First-principles data

Within HSE06, B at an interstitial site (B_i) in monoclinic WO3 (tungstia) (space group P21/c) (remark: a lower state may be missing; a less sure level; not converged with the cell's size; may be too deep; the host's gap is unsure; this method missed its lab check) is found to have a transition level above valence band (+2/+1) of 2.90 eV and a transition level below conduction band (+2/+1) of 0.20 eV. Mg on Si's site in beta-Si3N4 (space group P63/m) was studied in r2SCAN with HSE06 band edges (remark: the host's gap may be too narrow), where its transition level above valence band (-1/-2) equals 1.62 eV and its transition level below conduction band (-1/-2) equals 4.15 eV. N on O's site in amorphous In-Ga oxide (In:Ga = 1:1) (at an O site originally bonded to Ga at 1.84 Å, Ga at 1.84 Å, In at 2.18 Å) was studied in HSE06 (remark: a learned potential made the glass; not checked against measurements, and a related check on crystals missed; one site in one model; includes a lasting rearrangement of the glass), where its transition level above valence band (+1/-1) equals 2.44 eV. Gd on Y's site in rhombohedral YOF (space group R-3m) was studied in DD-RSH-CAM (remark: the carriers may be the host's own; a charge may not be stable; the host's gap may be too wide; 4f levels left out), where its transition level above valence band (0/-1) equals 7.53 eV and its transition level below conduction band (0/-1) equals 0.99 eV. Ag on Si's site in zinc-blende SiGe (space group F-43m) (an ordered alloy, in its lowest form at each charge) was studied in DD-r2SCAN (remark: the spin is unsure; not checked against measurements), where its transition level above valence band (+1/0) equals 0.17 eV, its pressure coefficient of the transition level's height above the valence band (+1/0) equals -2 meV/GPa and its pressure coefficient of the transition level's depth below the conduction band (+1/0) equals -15 meV/GPa. Within HSE06, N occupying the oxygen site in a-InGaZnO4 (at an O site originally bonded to Zn at 1.97 Å, In at 2.06 Å, In at 2.20 Å, In at 2.21 Å) (remark: a learned potential made the glass; not checked against measurements, and a related check on crystals missed; one site in one model) is found to have a transition level above valence band (+1/-1) of 0.96 eV. Within r2SCAN+rVV10 with HSE06 band edges, substitutional H on the S site (HS) in tungstenite (tungsten(IV) sulfide) (space group P63/mmc) (remark: this method missed its lab check) is found to have a transition level above valence band (+1/0) of 0.35 eV, a transition level below conduction band (+1/0) of 1.23 eV, a transition level above valence band (0/-1) of 1.03 eV and a transition level below conduction band (0/-1) of 0.55 eV. Substitutional Pt on the Al site (PtAl) in wurtzite aluminium nitride (space group P63mc) (in its lowest form at each charge) was studied in DD-r2SCAN (remark: not checked against measurements), where its transition level above valence band (+1/0) equals 2.00 eV, its pressure coefficient of the transition level's height above the valence band (+1/0) equals 14 meV/GPa and its pressure coefficient of the transition level's depth below the conduction band (+1/0) equals 30 meV/GPa. Within HSE06 on r2SCAN geometries, amorphous silicon oxycarbide with 9% C and without H, containing one interstitial Zn atom (mean over cells' lowest sites) (remark: not checked against measurements; the glass is a bond-switching model) is found to have a transition level above valence band (+2/0) of 2.27 eV. a double S vacancy on adjacent sites, one on each face of the sheet, in unsupported monolayer 1T-HfS2 was studied in dielectric-dependent range-separated hybrid r2SCAN (remark: a shallow level, mostly set by the cell's size; depends on the cell's size; such values missed their lab check), where its transition level above valence band (+2/+1) equals 2.01 eV, its transition level below conduction band (+2/+1) equals 1.05 eV, its transition level relative to the vacuum level (+2/+1) equals -5.49 eV, its transition level above valence band (+1/0) equals 2.38 eV, its transition level below conduction band (+1/0) equals 0.68 eV and its transition level relative to the vacuum level (+1/0) equals -5.12 eV. Ge at an interstitial site (Ge_i) in elemental silicon-I (net spin 1 μB at charge +1 and 0 μB at charge 0, in a metastable form at charge 0) was studied in HISS (remark: one charge is never the lowest (negative U); this method missed its lab check), where its transition level above valence band (+1/0) equals 1.02 eV and its transition level below conduction band (+1/0) equals 0.40 eV. substrate-free 1L 2H-MoS2 containing an intralayer S interstitial was studied in dielectric-dependent range-separated hybrid r2SCAN (remark: the same atoms are lower as another defect; such values missed their lab check), where its transition level above valence band (0/-1) equals 2.31 eV, its transition level below conduction band (0/-1) equals 0.44 eV, its transition level relative to the vacuum level (0/-1) equals -4.35 eV, its transition level above valence band (-1/-2) equals 2.82 eV, its transition level below conduction band (-1/-2) equals -0.06 eV and its transition level relative to the vacuum level (-1/-2) equals -3.84 eV. Within r2SCAN, substitutional Fe on the Hf site (FeHf) in monoclinic hafnium(IV) oxide (space group P21/c) (net spin 4 μB at charge 0 and 5 μB at charge -1) (remark: the spin is unsure; this method missed its lab check) is found to have a transition level above valence band (0/-1) of 0.60 eV and a transition level below conduction band (0/-1) of 3.98 eV. Mo at an interstitial site (Mo_i) in B-diniobium pentoxide was studied in G0W0@r2SCAN + r2SCAN relaxation energies (remark: a lower state may be missing; less sure for a partly filled d or f shell; the host's gap is unsure; not converged with the cell's size; not checked against measurements), where its transition level above valence band (+1/0) equals 3.24 eV. Within r2SCAN+rVV10 with HSE06 band edges + a hydrogenic model with r2SCAN's band mass, Gd on Ge's site in alpha-GeTe (space group R3m) (remark: spin-orbit coupling matters here, and is left out; this method missed its lab check; 4f levels left out) is found to have a transition level above valence band (+1/0) of 0.72 eV and a transition level below conduction band (+1/0) of 0.00 eV. Within r2SCAN, substitutional As on the O site (AsO) in alpha-quartz silicon(IV) oxide (space group P3221) (in its lowest form at each charge) (remark: the spin is unsure; not checked against measurements) is found to have a transition level above valence band (+1/0) of 1.66 eV, a pressure coefficient of the transition level's height above the valence band (+1/0) of 64 meV/GPa and a pressure coefficient of the transition level's depth below the conduction band (+1/0) of 29 meV/GPa. Ta on Al's site in CuAu-ordered GaAlAs2 (space group P-4m2) (an ordered alloy) was studied in DD-RSH-CAM (remark: spin-orbit coupling matters here, and is left out; less sure for a partly filled d or f shell), where its transition level above valence band (+2/+1) equals 0.32 eV, its transition level below conduction band (+2/+1) equals 1.71 eV, its transition level above valence band (+1/0) equals 0.83 eV and its transition level below conduction band (+1/0) equals 1.20 eV. Substitutional Ru on the Si site (RuSi) in 4H-carborundum (space group P63mc) (in its lowest form at each charge) was studied in DD-r2SCAN (remark: not checked against measurements), where its transition level above valence band (+1/0) equals 0.87 eV, its pressure coefficient of the transition level's height above the valence band (+1/0) equals 5 meV/GPa and its pressure coefficient of the transition level's depth below the conduction band (+1/0) equals -2 meV/GPa. Ni at an interstitial site (Ni_i) in alpha-gallium mononitride (in its lowest form at each charge) was studied in DD-r2SCAN (remark: not checked against measurements), where its transition level above valence band (+1/0) equals 2.68 eV, its pressure coefficient of the transition level's height above the valence band (+1/0) equals 11 meV/GPa and its pressure coefficient of the transition level's depth below the conduction band (+1/0) equals 27 meV/GPa. Within HSE06 + a hydrogenic model with r2SCAN's band mass, interstitial Ag in wurtzite ZnO (space group P63mc) (remark: a lower state may be missing; less sure for a partly filled d or f shell; the host's gap may be too narrow; this method missed its lab check) is found to have a transition level above valence band (+1/0) of 2.51 eV and a transition level below conduction band (+1/0) of 0.03 eV. Within r2SCAN with HSE06 band edges, substitutional Bi on the Ti site (BiTi) in rutile (titanium(IV) oxide) (remark: spin-orbit coupling matters here, and is left out; the host's gap is unsure; this method missed its lab check) is found to have a transition level above valence band (+1/-1) of 1.81 eV and a transition level below conduction band (+1/-1) of 1.57 eV. Within HSE06, interstitial N inside the layer in free-standing monolayer ZrNCl (β) (remark: such values missed their lab check) is found to have a transition level above valence band (+1/-1) of 1.50 eV, a transition level below conduction band (+1/-1) of 1.39 eV and a transition level relative to the vacuum level (+1/-1) of -5.92 eV. Within HISS, substitutional Co on the Zr site (CoZr) in monoclinic zirconium(IV) oxide (net spin 4 μB at charge +1 and 5 μB at charge 0) (remark: the same atoms are lower as another defect; the spin is unsure; the host itself traps this carrier about as well; this method missed its lab check) is found to have a transition level above valence band (+1/0) of 0.94 eV and a transition level below conduction band (+1/0) of 5.20 eV. Substitutional Ge on the W site (GeW) in 2H-tungsten(IV) selenide (space group P63/mmc) was studied in G0W0@r2SCAN + r2SCAN+rVV10 relaxation energies (remark: not converged with the cell's size; not checked against measurements), where its transition level above valence band (-1/-2) equals 0.99 eV.